{"formula": "orthorhombic ScIn2N3", "sg": "Cmc2_1, No. 36", "case": "+1% uniaxial strain along [001]", "xc": "GGA-PBEsol", "calculated E_gap [eV]": 1.5}
{"formula": "hexagonal Lu3NiGa5", "sg": "P-62m, No. 189", "case": "+1% uniaxial strain along [0001]", "xc": "MS2", "calculated E_gap [eV]": 0.0}
{"formula": "orthorhombic Sb2S3", "case": "on the lattice of Sb2Se3", "measured": "unstrained Sb2S3 (Pnma): band gap 1.78 eV (direct)", "xc": "DFT-LDA", "calculated E_gap [eV]": 1.0}
{"formula": "ScAu2FeO4", "sg": "C2/m", "case": "-0.5% biaxial strain in the (001) plane", "xc": "vdW-DF-cx", "remark": "doubtful: the gap is so narrow that the bands may be crossed or inverted", "calculated E_gap [eV]": 0.1}
{"formula": "corundum-type Ga2O3", "measured": "band gap 5.1 eV (α, corundum)", "xc": "GGA-PBEsol", "calculated E_gap [eV]": 2.7}
{"formula": "trigonal In3P2As", "sg": "P3m1, No. 156", "case": "-1.5% biaxial strain in the (0001) plane", "xc": "GW (G₀W₀@PBE)", "calculated E_gap [eV]": 0.9}
{"formula": "orthorhombic Li2CoNiO4", "sg": "Imma, No. 74", "case": "started as Imma (form 1)", "xc": "r²SCAN", "calculated E_gap [eV]": 0.0}
{"formula": "HgZn5Te6", "sg": "Pm", "xc": "PBEsol+D3(BJ)", "calculated E_gap [eV]": 0.7}